Calculated properties

formula; symmetry; system; theory; V/N [A^3/atom]
KCdSbCl₆; P312; -1% (0001) biaxial strain; r2SCAN; 31